Simulation summary

Task: estimate the rev-vdW-DF2 result for Zr(C2H4)Cl3 adsorbate on D0₂₃-type ZrAl3(110), Al termination (remark: this method missed its lab check).
Answer: formation energy relative to Zr(s), CH4(g), HCl(g) and H2(g) -4.87 eV

Q: What does DD-PBE0 give for interstitial O in amorphous In-Ga oxide (In:Ga = 3:1) (at a site where it rests at charge 0 as a peroxide ion, with O bonded to In at 2.16 Å, In at 2.25 Å, In at 2.45 Å, and O bonded to Ga at 2.01 Å, In at 2.10 Å, Fermi level at the conduction band minimum, against ½O2) (remark: a learned potential made the glass; not checked against measurements, and a related check on crystals missed; one site in one model)?
A: The E_form, charge state -2 is -1.10 eV.

Task: estimate the rev-vdW-DF2 result for HfI adsorbed on Hf/N-terminated HfN(100) (remark: this method missed its lab check).
Answer: formation energy E_f with respect to solid hafnium and gaseous HI and H2 -0.82 eV

Q: What does r²SCAN+rVV10//rev-vdW-DF2 give for cyclo[CH(SiH)CHCHCHCH] adsorbed on Si-terminated Mo5Si3(110) (remark: the same calculation in rev-vdW-DF2 missed its lab check)?
A: The E_form (ref. SiH4(g), CH4(g), H2(g)) is 5.05 eV.

Q: What does r²SCAN+rVV10//rev-vdW-DF2 give for the CHC/IrAl(110) adsorption system (Al/Ir-terminated, 15.6 Al/nm² preadsorbed) (slab cell with a surface area of 1.02 nm²) (remark: the same calculation in rev-vdW-DF2 missed its lab check on clean surfaces)?
A: The energy of formation from CH4(g) and H2(g) is 3.59 eV and the E_ads − E_ads(clean surface), positive if weaker is 0.57 eV.

Task: estimate the RPBE//rev-vdW-DF2 result for cyclo[CH2CH2CH2CHCHCH]* on Rh(100) (remark: the same calculation in rev-vdW-DF2 missed its lab check).
Answer: energy of formation from CH4(g) and H2(g) 6.03 eV

Task: estimate the DFT-r2SCAN result for O_i near the SiO2/Al0.25Ga0.75N interface, both polar faces of Al0.25Ga0.75N (5.7 Å into the amorphous SiO2 from interface 2, the N face, (000-1), of Al0.25Ga0.75N against SiO2, bonded to 1 O + 1 Si at charge +1, bonded to 1 Ga + 1 Si at charge -2, Fermi level at the VBM of Al0.25Ga0.75N, against O2 molecules) (remark: one site in one model; includes a wider rearrangement of the stack; the defect moves or rebonds away from this site; not converged with the cell's size; its depth differs with its charge; not checked against measurements).
Answer: E_form(q = -2) 4.93 eV

Q: What does DFT-r2SCAN give for oxygen vacancy (V_O) in the vicinity of the GeO2/Ge(110) interface (0.3 Å from interface 1 on the amorphous GeO2 side, bonded to 2 Ge atoms, EF at the valence-band top of Ge, relative to molecular O2) (remark: one site in one model; the carrier is trapped on other atoms nearby; not checked against measurements)?
A: The E_form(q = -1) is 4.55 eV.

Q: What does HISS give for interstitial O in amorphous In-Zn-O with an In/Zn atomic ratio of 1/5 (site stable as a peroxide at charge 0, O coordinated by In (2.16 Å) and In (2.21 Å), its partner O by Zn (1.97 Å) and Zn (2.00 Å), with EF at the CBM and the chemical potential taken from ½O2) (remark: a learned potential made the glass; not checked against measurements, and a related check on crystals missed; one site in one model; includes a lasting rearrangement of the glass)?
A: The E_form, charge state -2 is -2.16 eV.

Task: estimate the optB88-vdW//rev-vdW-DF2 result for SiH3 adsorbed on a (10-15) ruthenium surface already carrying 1.8 acetylacetonate groups per square nanometer (1.69 nm² cell, acac: acetylacetonate) (remark: the same calculation in rev-vdW-DF2 missed its lab check on clean surfaces).
Answer: energy of formation from SiH4(g) and H2(g) -2.52 eV

Q: What does r²SCAN+rVV10//rev-vdW-DF2 give for atomic H adsorbed on Al/Ni-terminated NiAl(110) precovered with 2.4 acac per nm² (1.64 nm² cell, acac: acetylacetonate) (remark: the same calculation in rev-vdW-DF2 missed its lab check on clean surfaces; the layer rearranges into a lower form than its reference)?
A: The ΔE_form, H2(g) reference is -0.56 eV.

Task: estimate the DFT-r2SCAN result for an O vacancy near the polar 4H-SiC/SiO2 interfaces (model 3) (0.6 Å into the amorphous SiO2 from interface 2, the C face, (000-1), of 4H-SiC against SiO2, at a site bonded to 1 C + 1 Si, Fermi level at the VBM of 4H-SiC, against O2 molecules) (remark: one site in one model; not checked against measurements).
Answer: E_form(q = +1) 4.06 eV

Task: estimate the r²SCAN+rVV10//rev-vdW-DF2 result for H/CoSi2(111) (adatom, Si-terminated surface, preadsorbed PF3 at 1.8 nm⁻²) (slab cell with a surface area of 1.12 nm²) (remark: the same calculation in rev-vdW-DF2 missed its lab check on clean surfaces).
Answer: ΔE_form, H2(g) reference -0.46 eV and E_ads − E_ads(clean surface), positive if weaker 0.04 eV

Task: estimate the DFT-r2SCAN result for H interstitial near the amorphous HfO2/amorphous Al2O3 interface (1.9 Å inside a-Al2O3 from interface 1, coordinated by 1 O (q = +1) or 2 Al (q = -1), EF = EV of a-HfO2, H2 molecule reference) (remark: one site in one model; not converged with the cell's size; not checked against measurements).
Answer: E_form(q = -1) 3.67 eV

Q: What does HISS give for V_O near the interface of orthorhombic HfO2 with its (100) face on amorphous SiO2 (3.0 Å into the amorphous SiO2 from interface 1, at a site bonded to 2 Si, Fermi level at the VBM of orthorhombic HfO2, against O2 molecules) (remark: one site in one model; not checked against measurements)?
A: The E_form(q = +2) is -0.05 eV, the E_form(q = +1) is 3.36 eV and the E_form(q = 0) is 5.79 eV.

Q: What does rev-vdW-DF2 give for adsorbed Al(CH3)2 on Me-amd-precovered (2.5 nm⁻²) Al/Sc-terminated Al3Sc(111) (2.03 nm² cell, Me-amd: N,N'-dimethylacetamidinate) (remark: this method missed its lab check on clean surfaces)?
A: The formation energy E_f with respect to solid aluminum and gaseous CH4 and H2 is 0.27 eV.

Task: estimate the DFT-HSE06 result for O interstitial near the amorphous La2O3/amorphous SiO2 interface (site 3.2 Å deep on the a-La2O3 side of interface 1, coordination 4 La + 1 O for q = +2, 4 La for q = -2, EF at the a-La2O3 VBM, chemical potential from molecular O2) (remark: one site in one model; includes a wider rearrangement of the stack; its depth differs with its charge; not checked against measurements).
Answer: E_form(q = -1) 2.11 eV

Task: estimate the RPBE//rev-vdW-DF2 result for RuCl2(CO)2 adsorbed on Al/Ru-terminated RuAl(110) (remark: the same calculation in rev-vdW-DF2 missed its lab check).
Answer: E_f [Ru(s)/CH4(g)/H2O(g)/HCl(g)/H2(g) references] 1.83 eV

Q: What does DFT-r2SCAN give for Sn_In near the a-HfO2/a-In3GaZn2O8 interface (4.0 Å into the amorphous In3GaZn2O8 from interface 2, at a site bonded to 5 O, Fermi level at the VBM of amorphous In3GaZn2O8, against grey Sn and tetragonal In) (remark: one site in one model; not checked against measurements)?
A: The E_form(q = +1) is -1.15 eV.

Task: estimate the optB88-vdW//rev-vdW-DF2 result for AlH(acac)/Al-terminated Ni2Al3(10-11) (acac: acetylacetonate) (remark: the same calculation in rev-vdW-DF2 missed its lab check).
Answer: formation energy relative to Al(s), CH4(g), H2O(g) and H2(g) 1.18 eV

Task: estimate the optB88-vdW//rev-vdW-DF2 result for Hf(MeCp) adsorbed on Si-terminated HfSi(210) (axes b < c < a) (remark: the same calculation in rev-vdW-DF2 missed its lab check).
Answer: formation energy E_f with respect to solid hafnium and gaseous CH4 and H2 4.82 eV

Q: What does rev-vdW-DF2 give for SiH2CH3 on the CH3-modified Mo3Si(110) slab (silicon termination, initial CH3 surface density 7.4 per nm²) (slab cell with a surface area of 1.35 nm²) (remark: this method missed its lab check on clean surfaces; the layer has a lower arrangement that the search missed)?
A: The E_form (ref. CH4(g), SiH4(g), H2(g)) is -0.22 eV and the E_ads − E_ads(clean surface), positive if weaker is 0.86 eV.

Q: What does DFT-r2SCAN give for interstitial O near the interface of SiO2 on Si0.75Ge0.25(001) strained to Si (1.0 Å into the Si0.75Ge0.25 from interface 2, bonded to 2 Si at charge 0, Fermi level at the VBM of Si0.75Ge0.25, against O2 molecules) (remark: one site in one model; not checked against measurements)?
A: The E_form(q = 0) is -3.98 eV.

Q: What does optB88-vdW//rev-vdW-DF2 give for SiH2Cl(ads) on Si-terminated t-WSi2(112) with preadsorbed Si (9.6 nm⁻²) (slab cell with a surface area of 1.24 nm²) (remark: the same calculation in rev-vdW-DF2 missed its lab check on clean surfaces; the surface itself rearranges)?
A: The E_form (ref. SiH4(g), HCl(g), H2(g)) is -1.55 eV and the E_ads − E_ads(clean surface), positive if weaker is 0.21 eV.

Task: estimate the rev-vdW-DF2 result for SiI2OCH(CH2N(CH3)2)(CH3) adsorbed on Ni/Si-terminated NiSi(010) (axes b < a < c) (remark: this method missed its lab check; the surface itself rearranges).
Answer: formation energy (against CH4(g), NH3(g), H2O(g), SiH4(g), HI(g) and H2(g)) -0.30 eV

Q: What does HISS give for interstitial H near the interface of SiO2 on Si0.5Ge0.5(001) strained to Si (0.6 Å into the amorphous SiO2 from interface 1, bonded to 2 Si at charge +1, bonded to 1 Si at charge -1, Fermi level at the VBM of Si0.5Ge0.5, against H2 molecules) (remark: one site in one model; not checked against measurements)?
A: The E_form(q = +1) is 0.97 eV.

Task: estimate the r²SCAN+rVV10//rev-vdW-DF2 result for OC(O)CCO adsorbed on the Ir(100) surface (remark: the same calculation in rev-vdW-DF2 missed its lab check).
Answer: E_form (ref. H2O(g), CH4(g), H2(g)) 4.96 eV

Task: estimate the rev-vdW-DF2 result for SiH3/Si-terminated NiSi2(111) with an Cl precoverage of 8.7 nm⁻² (slab cell with a surface area of 1.15 nm²) (remark: this method missed its lab check on clean surfaces; the surface itself rearranges; the layer rearranges into a higher form than its reference, and a lower one may exist; an adsorbed state may be short-lived).
Answer: energy of formation from SiH4(g) and H2(g) 0.54 eV and E_ads − E_ads(clean surface), positive if weaker 1.19 eV

Q: What does HISS give for oxygen vacancy (V_O) in the vicinity of the HfSiO4/Si(001) interface (2.9 Å into the amorphous HfSiO4 from interface 2, the lower (001) face of Si against HfSiO4, at a site bonded to 3 Hf, Fermi level at the VBM of Si, against O2 molecules) (remark: one site in one model; includes a wider rearrangement of the stack; not converged with the cell's size; not checked against measurements)?
A: The E_form(q = 0) is 5.11 eV.

Q: What does r²SCAN+rVV10//rev-vdW-DF2 give for AlH(CH3) adsorbed on Al/Rh-terminated RhAl(110) precovered with 3.0 PF3 per nm² (1.01 nm² cell) (remark: the same calculation in rev-vdW-DF2 missed its lab check on clean surfaces; a bond is so stretched that an adsorbate may be little more than its pieces)?
A: The formation energy relative to Al(s) and CH4(g) is -1.55 eV and the E_ads − E_ads(clean surface), positive if weaker is 0.01 eV.

Task: estimate the DFT-r2SCAN result for aluminum vacancy (V_Al) in the vicinity of the Al2O3/Al0.25Ga0.75N(0001) interface (0.8 Å into the Al0.25Ga0.75N from interface 1, the Ga face, (0001), of Al0.25Ga0.75N against Al2O3, at a site bonded to 3 N + 1 O, Fermi level at the VBM of Al0.25Ga0.75N, against fcc Al) (remark: one site in one model; includes a wider rearrangement of the stack; not converged with the cell's size; not checked against measurements).
Answer: E_form(q = +2) 6.63 eV and E_form(q = +1) 7.77 eV

Q: What does r²SCAN+rVV10//rev-vdW-DF2 give for CH3NH adsorbed on the Pt(111) surface (remark: the same calculation in rev-vdW-DF2 missed its lab check)?
A: The E_form (ref. CH4(g), NH3(g), H2(g)) is 0.55 eV.